Within HSE06 ΔSCF on r²SCAN geometries, Cl on O's site next to a vacancy of Zr in monoclinic ZrO2 [P21/c] (charge -1, on the O site with 3 Zr at 2.05 to 2.16 Å, atom: Zr with 6 O at 1.94 to 2.26 Å and 1 Cl at 2.94 Å, 2.3 Å from the defect) (remark: such values missed their lab check, which had only other elements) is found to have a core-level Zr 3d binding-energy shift (relative to the perfect crystal) of -0.26 eV.
A La dopant on a Hf site next to interstitial H in ordered Hf0.5Zr0.5O2 [#7] (polar orthorhombic phase, Hf and Zr in alternate (001) planes, charge 0, atom: Zr with 7 O at 2.03 to 2.32 Å, 3.8 Å from the defect) was studied in r²SCAN ΔSCF (remark: such values missed their lab check, which had only other elements), where its core-level Zr 3d binding-energy shift (relative to the perfect crystal) equals -0.17 eV, its initial-state part of the Zr 3d shift (relative to the perfect crystal) equals -0.18 eV and its final-state (screening) part of the Zr 3d shift (relative to the perfect crystal) equals 0.01 eV.
Within HSE06 ΔSCF, a Zr atom (bonded to 1 H at 2.00 Å and 6 O at 2.06 to 2.20 Å; bonded to the added H; 1.6 Å into the orthorhombic Hf0.5Zr0.5O2 from the interface) at an O vacancy with added 2 H (charge +2; at the interface) in a stack of orthorhombic Hf0.5Zr0.5O2(100) film on an amorphous SiO2 substrate (remark: atoms' shifts narrowly missed their lab check; one small model of the interface; the alloy is an ordered stand-in) is found to have a core-level Zr 3d binding-energy shift (relative to the mean line inside the orthorhombic Hf0.5Zr0.5O2 without the defect) of 0.44 eV.
Within r²SCAN ΔSCF, La on Hf's site next to Zr on Hf's site in monoclinic HfO2 [P21/c] (charge -1, atom: Zr with 7 O at 1.97 to 2.26 Å, part of the defect) (remark: such values missed their lab check, which had only other elements) is found to have a core-level Zr 3d binding-energy shift (relative to Zr on Hf's site at charge 0) of -0.35 eV, an initial-state part of the Zr 3d shift (relative to Zr on Hf's site at charge 0) of -0.36 eV and a final-state (screening) part of the Zr 3d shift (relative to Zr on Hf's site at charge 0) of 0.01 eV.